Simulation summary

[r2SCAN+rVV10] calcium silver antimonide (CaAgSb) [F-43m]: energy separation between the two highest valence bands = 0.00 eV
[DFT-r2SCAN] KLa(CO3)2 [C2/c]: energy separation between the two highest valence bands = 0.23 eV